## LaYTe6, neutral Te vacancy (next to 2 La and 4 Te) in a sheet, 32-atom cell, from the pure elements
AM05 results
remark: doubtful: it includes the strain energy of another functional's geometry
E<sub>form</sub>: 0.7 eV

## FeTi<sub>2</sub>P<sub>2</sub>Cl<sub>2</sub> in P1, #1, substitutional Se impurity at the P site (Se<sub>P</sub>) (4-fold site), site fraction 1/8
r²SCAN results
remark: doubtful: it includes the strain energy of another functional's geometry
energy of substitution: -3.0 eV